First-principles data

* interstitial N2 molecule in 2:2:1 amorphous In-Ga-Zn oxide (ratio In:Ga:Zn), cavity-adjacent position occupied in the 0 charge state by molecular N2, both N atoms uncoordinated by metal, ε_F at the CBM, chemical potential taken from N2 gas: r2SCAN (remark: a learned potential made the glass; not checked against measurements; without dispersion; one site in one model) formation energy in charge state 0 1.07 eV
* CH3NCH2CH2N(ads) on NiAl(110) with Al/Ni termination: optB88-vdW//rev-vdW-DF2 (remark: the same calculation in rev-vdW-DF2 missed its lab check) formation energy E_f with respect to gaseous CH4, NH3 and H2 2.39 eV